{"compound": "Ga₃N₂As", "space_group": "I4̄m2", "method": "revPBE", "formation enthalpy [eV per atom]": -0.05}